{"compound": "zinc germanium arsenide", "space_group": "P-4m2, No. 115", "method": "v2-sregTM", "density of states within about 0.2 eV of the Fermi level [states/eV per atom]": 0.040}
{"compound": "Ir2SnGeTe8", "space_group": "P-1", "method": "DFT-LDA", "remark": "doubtful: it includes the strain energy of another functional's geometry", "formation energy [eV per atom]": -0.20}
{"compound": "NbTa2", "space_group": "Fd-3m", "method": "PET-MAD-S 1.6 (machine-learned potential)", "shear modulus (Hill average) [GPa]": 55.78, "Young's modulus (Hill average) [GPa]": 149.2, "elastic constant C11 [GPa]": 240.0, "elastic constant C12 [GPa]": 108.8, "elastic constant C44 [GPa]": 50.07, "Poisson's ratio (Hill average)": 0.337}
{"compound": "GeO4Si", "space_group": "Cmmm, No. 65", "system": "16 GPa", "method": "HSE06+BSE", "refractive index at 589 nm with excitons": 1.895}